Computed values

Calculations on the Hf$_{\mathrm{Zr}}$ defect (6-fold site) in Zr$_3$Ge$_2$ in P4/mbm (with 16.7% hafnium) with WC yield a mean density of states in a window of roughly ±0.4 eV centred on E$_F$ of 0.698 states/eV per atom.
With GGA-PBEsol, we obtain for VCsSSe$_2$ in P-1 a mean density of states in a window of roughly ±0.2 eV centred on E$_F$ of 0.388 states/eV per atom, a spin polarization ratio near the Fermi energy of -46.23 % and a maximum local spin moment of 0.429 μB.
With r²SCAN, we obtain for ordered Mg$_{0.4}$Cd$_{0.6}$Se$_{0.6}$Te$_{0.4}$(11-20) surface in R3m (d$_{slab}$ = 6.6 Å) a VBM depth below vacuum of 5.8 eV.
With GGA-PBEsol, we obtain for the Mg$_{\mathrm{Li}}$ defect in NiLuLiGe in F-43m (substitution level 1/8) (remark: doubtful) a net magnetic moment of the simulation cell (spin only) of 0.369 μB and a maximum local spin moment of 0.029 μB.
With HSE, we obtain for Rh3Zn2Al in Cmmm a mean density of states in a window of roughly ±0.4 eV centred on E$_F$ of 0.267 states/eV per atom.
Calculations on BiIn$_2$Ti$_5$ in I4/mmm with PET-OMat-S (machine-learned potential) yield a volume of 19 Å³/atom.
Calculations on the V$_{\mathrm{Zn}}^{0}$ defect (site 2 of 2) in ordered Mg$_{0.125}$Cd$_{0.125}$Zn$_{0.75}$O in P3m1 (32-atom supercell, referenced to the pure elements) with SCAN+rVV10 (remark: doubtful: it includes the strain energy of another functional's geometry) yield an E$_{form}$ of 6.1 eV.
Calculations on the Pt$_{\mathrm{Ir}}$ defect in ZnCoIrZr in F-43m (substitution level 1/8) with r²SCAN (remark: doubtful: the cells may be in different spin or electronic states, so their differences needn't come from the stated change) yield a lattice parameter a of 6.214 angstrom, a ⟨d$_{NN}$⟩ (dopant site, 8-fold coordination) of 2.710 angstrom and a relative variation of the volume per atom of 2.012 %.
With LDA, we obtain for a freestanding sheet of indium(II) sulfide (InS) in R-3m (2 monolayers) a directionally averaged hole effective mass (harmonic mean) of 4.027 m₀.
With SOGGA, we obtain for the (11-20) surface of CoNiCu3 in R3m (7.4 Å film) a net magnetization of 0.4 μ_B/atom.
Calculations on TaMoTiC$_3$(010) surface in C2/m (d$_{slab}$ = 4.6 Å) with GGA-PBEsol yield an E$_{vac}$ − E$_F$ of 4.0 eV.
Calculations on Ir$_2$Zr(001) surface in I4$_1$/amd (d$_{slab}$ = 18.5 Å) with r²SCAN yield an average nearest-neighbor distance ⟨d$_{NN}$⟩ of 2.755 angstrom, a height difference between the highest and lowest nuclei in the film of 16.31 angstrom and a minimum nearest-neighbour distance of 2.735 angstrom.
With r2SCAN+SOC, we obtain for V substituting for Ti in Ti2NbAl9 in I4/mmm (1 in 8) (remark: doubtful: it includes the strain energy of another functional's geometry) a ΔE$_{sub}$ of 0.5 eV.
Calculations on ilmenite-type LN with DSH yield a calculated largest energy gap near the Fermi level of 6.759 eV and a calculated highest occupied to lowest unoccupied eigenvalue gap of 6.759 eV. In the lab, LiNbO3 (R3c) shows an optical gap of 3.78 eV.
With MS2, we obtain for the Ca$_{\mathrm{i}}^{0}$ defect in Ca$_2$H$_3$Br in P-3m1 (54-atom supercell, referenced to the pure elements) (remark: doubtful: it includes the strain energy of another functional's geometry) an E$_{form}$ of 5.0 eV.
With r²SCAN, we obtain for Al$_2$Ga$_4$P$_3$Sb$_2$As in R3 a directionally averaged hole effective mass (harmonic mean) of 0.198 m₀.
With LDA, we obtain for Ba$_3$GeO in I4/mcm (remark: doubtful: it includes the strain energy of another functional's geometry) an E$_f$ of -1.4 eV atom⁻¹.
With r²SCAN, we obtain for the Cl$_{\mathrm{S}}$ defect (next to 2 Nb and 1 W) in a sheet of WNbS$_2$Te$_2$ (substitution level 1/12) a lattice parameter a of 3.406 angstrom, a b of 5.922 angstrom, a thickness excluding van der Waals radii of 3.960 angstrom, a ⟨d$_{NN}$⟩ (dopant site, 3-fold coordination) of 2.502 angstrom and a relative change in area per atom of -0.540 %.
With rev-vdW-DF2, we obtain for a sheet of Hf2S3Se in P-3m1 (1 layer) a cleavage energy E$_{cl}$ of 0.3 J/m^2.
Calculations on Ru substituting for Mn in a sheet of Mn2NiO8 (1 in 6) with PBEsol+U yield a net magnetic moment of the simulation cell (spin only) of 7 μB and a maximum local spin moment of 1.567 μB.
Calculations on perovskite barium tin oxide with HSE yield a calculated E$_g$ of 2.5 eV. Experimentally, it has a band gap of 3.0 eV (cubic perovskite, indirect, approximate).
With r²SCAN, we obtain for Bi substituting for Zr (13-fold site) in Zr6ZnN in P-1 (1 in 18) a ΔE$_{sub}$ of 0.1 eV.
Calculations on Fe$_2$Yb(10-10) surface in P6$_3$/mmc (d$_{slab}$ = 8.6 Å) with GGA-PBEsol yield an E$_{vac}$ − E$_F$ of 3.0 eV.
With HSE, we obtain for MgCa$_4$Te$_5$(11-20) surface in R-3m (d$_{slab}$ = 4.4 Å) a calculated E$_g$ of 2.9 eV.
With TM, we obtain for the V$_{\mathrm{Ca}}^{0}$ defect in Ga$_4$Pd$_2$RuCa in R-3m (32-atom supercell, referenced to the pure elements) (remark: doubtful: it includes the strain energy of another functional's geometry) an E$_{form}$ of 3.3 eV.
Calculations on Nb$_2$TaC$_2$ in R-3m with GGA-PBEsol yield an E$_f$ of -0.6 eV atom⁻¹.
With GGA-PBEsol, we obtain for Zn$_2$Zr$_4$S in C2/m a compression modulus of 121 GPa.
Calculations on Ni$_4$Pt$_5$Co in P4/mmm with GGA-PBEsol yield a lattice parameter a of 2.675 angstrom and a c-axis length of 17.99 angstrom.
Calculations on Cs2GeBr6 in Fm-3m with HSE yield a lattice parameter a of 10.99 angstrom, a crystallographic density D$_x$ of 4.090 g/cc, an average nearest-neighbor distance ⟨d$_{NN}$⟩ of 2.802 angstrom and a minimum nearest-neighbour distance of 2.490 angstrom.
With r²SCAN, we obtain for the v$_{\mathrm{Ni}}^{0}$ defect (next to 4 Ni, 6 Pt and 2 V) in Ni$_6$Pt$_5$V in Immm (36-atom supercell, referenced to the pure elements) an E$_{form}$ of 1.0 eV.
Calculations on a freestanding sheet of CaGe$_2$P$_2$ in R-3m (number of layers: 1) with r2SCAN+rVV10 yield an average nearest-neighbor distance ⟨d$_{NN}$⟩ of 2.555 angstrom, a thickness excluding van der Waals radii of 6.309 angstrom and a lattice parameter a of 3.714 angstrom.
With WC, we obtain for the (100) surface of MgHg2Se3 in Imm2 (10.8 Å film) (remark: doubtful: it includes the strain energy of another functional's geometry) a specific surface energy of 0.3 J/m^2.